Calculated properties

* silanol-terminated SiO<sub>2</sub>(101) in the α-cristobalite structure, α<sub>OH</sub> = 4.9 OH/nm² (single silanols only), reaction O-Sb(OEt)2* → O-Sb(OH)(OEt)* + CH2=CH2 (alkene elimination; following O-H* + Sb(OEt)3 → O-Sb(OEt)2* + EtOH; the grafted Sb is bonded to one O of the surface), 1.63 nm² surface cell: ωB97M-V//r2SCAN+rVV10 (remark: not checked against measurements) activation energy E<sub>a</sub> 2.49 eV, activation energy of the reverse reaction starting from the adsorbed products 1.68 eV
* ferroelectric Pca21-phase ZrO<sub>2</sub> with uncompensated V_O (3.12% of O sites), (111) film at 0% biaxial strain, Zr32O62 cell, lowest unconstrained path found for polarization reversal in 32 formula units: HSE06 on r2SCAN+rVV10 geometries calculated E<sub>gap</sub> (at the transition state) 1.9 eV
* selenium at the coincidence-lattice interface between the (111) face of Cu and the (0001) face of Ru, 0.72 nm² of interface per solute atom, supercell with 13:12 surface cells, rotation angle 16.1°, in-plane strains in Ru of -2.7% and -2.7%: r2SCAN (remark: not checked against measurements; an idealized interface, with no sites tried inside the Ru; the conductor would break within itself first) segregation energy E<sub>seg</sub>^surf for the Ru free surface exposed by fracture, measured from a substitutional bulk Cu site (< 0 if bound) -3.31 eV
* reaction Ru(CO)4* → Ru(CO)3* + CO* on Ru/Si-terminated CsCl-type RuSi(110) precovered with 5.1 Cl per nm², surface cell area 0.97 nm²: harmonic transition-state theory on rev-vdW-DF2 (remark: this method missed its lab check on clean surfaces' barriers; the layer rearranges into a higher form than its reference, and a lower one may exist; the barrier may be too high, as the path starts above the reactants' lowest state; the saddle has no imaginary mode on a rigid slab; may be too fast, as any rise to the separated fragments isn't counted) base-10 logarithm of the forward reaction rate constant in s⁻¹ at 200 °C 4.4, base-10 logarithm of the forward reaction rate constant in s⁻¹ at 300 °C 5.7, base-10 logarithm of the forward reaction rate constant in s⁻¹ at 400 °C 6.7